{"formula": "gas-phase protolysis TaH3Cp2 + CH3OH → TaH2(CH3O)Cp2 + H2", "xc": "transition-state theory with Eckart tunneling on ωB97M-V//ωB97X-D3(BJ)", "remark": "this method missed its lab check on rates", "log₁₀ of the second-order rate constant (cm³ molecule⁻¹ s⁻¹) in the infinite-pressure limit at 100 °C": -32.3, "log₁₀ of the second-order rate constant (cm³ molecule⁻¹ s⁻¹) in the infinite-pressure limit at 200 °C": -28.5, "log₁₀ of the second-order rate constant (cm³ molecule⁻¹ s⁻¹) in the infinite-pressure limit at 300 °C": -25.9, "log₁₀ of the second-order rate constant (cm³ molecule⁻¹ s⁻¹) in the infinite-pressure limit at 400 °C": -24.1}
{"formula": "amorphous In-Ga-O with In:Ga = 1:2", "case": "O atom (bonded to 1 In and 2 Ga; 3.34 Å from the defect) (the lower in shift of 2 such) at an O vacancy (charge 0; the missing O was bonded to 3 In and 1 Ga; nearest metals In at 1.7 Å, Ga at 2.1 Å, In at 2.3 Å, In at 2.4 Å and Ga at 3.0 Å)", "xc": "DFT (r2SCAN)", "remark": "not checked against measurements; a learned potential made the glass; with the core hole its sign may differ", "O 1s BE shift (initial state only) vs. mean O BE of the defect-free film [eV]": -0.45, "initial-state ΔBE(O 1s) vs. the same atom without the defect [eV]": 0.05}
{"formula": "near-interface V_N in a pseudomorphic Al0.5Ga0.5N/GaN(0001) heterostructure", "case": "6.0 Å into the Al0.5Ga0.5N from interface 1, the Ga-face (0001) of GaN against Al0.5Ga0.5N, site bonded to 2 Al + 2 Ga", "xc": "DFT (r2SCAN)", "remark": "one site in one model; the same calculation in HSE06 missed its lab check", "effective correlation energy U_eff at charge state +2 [eV]": -0.12, "effective correlation energy U_eff at charge state +1 [eV]": 2.64, "effective correlation energy U_eff at charge state 0 [eV]": 0.40}
{"formula": "a-HfO2 surface, F surface density 6.7 nm⁻²", "case": "ligand transfer F* + SiCl(CH3)3 → Cl* + SiF(CH3)3, which hands Cl to a top Hf atom (originally bonded to 5 F and 1 O), simulation cell with a 1.19 nm² cross-section parallel to the surface", "xc": "transition-state theory on rev-vdW-DF2//r²SCAN+rVV10", "remark": "r2SCAN+rVV10 missed its lab check on barriers; one patch of a glass that a learned potential made; the barrier may be largely the molecule's release from another site; the surface is metastable, as it has a lower form", "log10 of the kinetic constant in s⁻¹ for the adsorbed molecule passing over the barrier at 150 °C": 0.7, "log10 of the kinetic constant in s⁻¹ for the adsorbed molecule passing over the barrier at 250 °C": 2.9, "log10 of the kinetic constant in s⁻¹ for the adsorbed molecule passing over the barrier at 350 °C": 4.4}
{"formula": "lone Ni adatom at a square-microfaceted A step on Rh(111)", "xc": "transition-state theory on PBEsol", "remark": "the same calculation in r2SCAN+rVV10 missed its lab check on barriers", "interlayer mass-transport rate per path, hopping mechanism, downward, at 25 °C [s⁻¹]": 1200, "interlayer mass-transport rate per path, hopping mechanism, downward, at 100 °C [s⁻¹]": 88000, "interlayer mass-transport rate per path, hopping mechanism, downward, at 250 °C [s⁻¹]": 1.2e+07, "interlayer mass-transport rate per path, hopping mechanism, downward, at 400 °C [s⁻¹]": 1.9e+08}
{"formula": "CH3OH(a) → CH3O(a) + H(a) on the Mo(110) surface with a preadsorbed iodine density of 6.2 atoms/nm²", "case": "1.12 nm² of surface per periodic cell", "xc": "harmonic transition-state theory on rev-vdW-DF2", "remark": "this method missed its lab check on clean surfaces' barriers; any barrier to entering the layer is left out", "log10 γ (reaction probability per gas-phase collision with the surface, no blocking by the layer, 300 °C)": -1.2}
{"formula": "an O vacancy with added NH near the interface of amorphous HfO2 on amorphous In2O3", "case": "2.0 Å into the amorphous HfO2 from interface 1", "xc": "hybrid DFT (HSE06)", "remark": "one site in one model; the passivant doesn't stay bonded at the defect; the defect moves or rebonds away from this site; a nearby site is lower; a lower state of another sort isn't counted; includes a wider rearrangement of the stack; this method missed its lab check", "ε(+6/+4) − E_VBM, a-In2O3 [eV]": 1.23}
{"formula": "N_O near the Al2O3/GaN(0001) interface", "case": "amorphous Al2O3 on GaN(000-1) (N face), interface no. 2, 1.1 Å from the interface into the Al2O3, site with 3 Al nearest neighbours", "xc": "TASK", "remark": "one site in one model; the same calculation in HSE06 missed its lab check", "effective correlation energy U_eff at charge state 0 [eV]": 1.51}